First-principles data

reaction cyclo[C(CH₃)(SiCl₃)CHCHCHCH]* → (MeCp)* + SiCl₃* on Sc/Si-terminated ScSi(010) (axes c < a < b)
functional: optB88-vdW//rev-vdW-DF2
remark: the same calculation in rev-vdW-DF2 missed its lab check; the path may rise further; the barrier may be far too high, as the path may not begin at the reactant's lowest pose; only an estimate, as no saddle converged
activation barrier from the adsorbed reactant: 0.25 eV
energy of the transition state relative to the gas-phase reactant: -1.38 eV

Ta₂Si in I4/mcm, free-standing 0.85 nm diameter [001] nanowire, 18 atoms per repeat, as Ta12Si6, 300 K, current along the wire
functional: PBEsol on rescaled r²SCAN geometries
remark: not checked against measurements; functionals differ widely on its moments; very sensitive to the Fermi level
ballistic conductance: 2.05 G₀
ballistic conductance per cross-sectional area: 0.281 ×10¹⁵ S/m²
ratio to the bulk's ballistic conductance per area: 0.561
ratio to the bulk's conductivity (at the same constant relaxation time): 0.224

amorphous InGaZnO4 of low density (5.53 g/cm³), O atom (bonded to 1 Ga and 2 Zn; 2.64 Å from the defect) at an O vacancy with one H 2.2 Å away (charge -1; as H on metal; the missing O was bonded to 2 In and 1 Ga; the metals nearest to the vacant site are In at 1.4 Å, In at 1.9 Å, Ga at 2.9 Å, Zn at 3.0 Å and Ga at 3.1 Å)
functional: DFT (r2SCAN)
remark: such values missed their lab check; a learned potential made the glass; it may ionize in a larger cell; metals trap two of the electrons, and in HSE06 such forms are almost never as stable as charge +1
quadrupole coupling C_Q of ¹⁷O: 5.10 MHz
field-gradient asymmetry η: 0.53

a-InGaZnO (In:Ga:Zn = 1:2:1), O atom (bonded to 1 In and 2 Ga at 1.83 to 2.17 Å) (the lower in coupling of 2 such), defect-free, quenched sample 5
functional: HSE06 on r²SCAN geometries
remark: such values missed their lab check; a learned potential made the glass
quadrupole coupling C_Q of ¹⁷O: 5.58 MHz

crystalline InGaZnO₄ (R3m) at a substitutional Mn doping level of 1.4×10²¹/cm³ (Ga-site fraction 11.1%), crystal with Ga and Zn in separate layers, periodic array of neutral dopants, at the undoped r2SCAN lattice, no spin-orbit coupling
functional: HSE06 on r²SCAN geometries
remark: not checked against measurements
calculated band gap of the undoped host: 2.995 eV

OH-terminated m-ZrO₂(1̄11) (4.5 bridging OH nm⁻²), Cl atom (bonded to B, and to Zr of the surface; one of 2 alike) of intact adsorbed BCl3, coverage 0.75 per nm²
functional: HSE06 ΔSCF on r²SCAN+rVV10 geometries
remark: not checked against measurements; a bond of the surface opens
core-level Cl 2p3/2 binding-energy shift (relative to Cl bonded to B in gaseous BCl3): -2.39 eV

gas-phase ion-pair formation e⁻ + BMe2(NiPr2) → BMe2⁻ + NiPr2⁺ (rearranged) + e⁻
functional: r²SCAN-D4//ωB97X-D3(BJ)
remark: not checked against measurements
thermochemical threshold energy at 0 K: 9.57 eV

interstitial O in amorphous In-Ga-Zn oxide (In:Ga:Zn = 2:1:1), at a site where it rests at charge 0 as a peroxide ion, with O bonded to In at 2.18 Å, Ga at 2.19 Å, In at 2.24 Å, and O bonded to In at 2.11 Å, Fermi level at the conduction band minimum, against ½O2
functional: DD-PBE0
remark: a learned potential made the glass; not checked against measurements, and a related check on crystals missed; a single hole may be bound too weakly; one site in one model; a lower form of another sort isn't counted
formation energy (charge -1): 0.43 eV